Calculated properties

With PET-OMat-S (machine-learned potential), we obtain for Ni substituting for Fe in RbFeS2 (Immm) (1 in 8) a substitution energy of 0.30 eV.